First-principles data

W7Ge (space group Pm-3, no. 200) by OFR2 => theoretical bandgap 0.00 eV
Li4AgAu3Se4 (space group C2/m), on the lattice of Li4AgAu3S4 by RS-DDH => theoretical bandgap 1.88 eV
Cs2ZrBr5I (space group I4mm, no. 107), +1.6% (100) biaxial strain by HSE06 hybrid DFT => theoretical bandgap 3.41 eV
CaAuF5 (space group P-1, no. 2) by HSE06 hybrid DFT => theoretical bandgap 4.79 eV